Calculations on the band of the bend of CH bonded to two C and Hf (the 5th highest in wavenumber of 7 such; one mode per cell) at the reacting site after the step O-H* + Hf(MeCp)2Me(OMe) → O-Hf(MeCp)Me(OMe)* + MeCpH on α-cristobalite SiO2(101) with 4.9 single silanols per nm² (1.6 nm² cell) with r2SCAN+rVV10 (remark: not checked against measurements; the product may have lower forms) yield an absolute IR intensity A per cell (E-field perpendicular to the surface) of 5.8 km/mol.